DFT results

Compound; Case; Functional; Remark; Highest harmonic vibrational wavenumber of the guest in the rigid glass [cm⁻¹]; 2nd highest guest harmonic frequency in the frozen-host approximation [cm⁻¹]; Rigid-host harmonic frequency ω of guest mode 3 (in descending order of frequency) [cm⁻¹]; Harmonic vibrational frequency of the guest's 4th highest mode with the glass atoms frozen [cm⁻¹]; Harmonic vibrational frequency of the guest's 5th highest mode with the glass atoms frozen [cm⁻¹]
vitreous SiO2; one HF molecule, TS geometry at one supercell's bottleneck, ringed by 7 Si and 7 O atoms and centred 2.22 Å from the nearest atom of the empty host, with a closest H–O contact of 1.51 Å; r2SCAN+rVV10; "a learned potential made the glass; one of the path's saddles is unconfirmed, so the barrier may be too low"; 3450; 840; 680; 300; 180